DFT results

| formula | space group | method | magnetic moment per atom [μB/atom] |
|---|---|---|---|
| LaAg₃S₃ | #148 | DFT-HSE06 | 0.00 |
| BaSi (barium monosilicide) | #63 | r²SCAN+rVV10 | 0.00 |